Computed values

## rutile-phase TiO2 containing 1 La in place of Ti and 1 Cl in place of O per 16 formula units, lowest arrangement found, stress-free, space group Cm, the ideal rutile cell's axes a ≤ b, single domain at 0 K and fixed strain
PBEsol results
remark: the same calculation in r2SCAN+rVV10 missed its lab check; the rutile cell can't hold a distortion that may lower it; a very soft mode makes the permittivity uncertain along one axis; functionals disagree on whether it's polar; the cell is polar, so this may be a frozen ferroelectric's response; its symmetry isn't settled; undoped rutile TiO2 comes out much too soft
lower bound on the mean static permittivity: 120
lower bound on the static permittivity along a: 130
lower bound on the static permittivity along b: 130
static permittivity along c: 99.0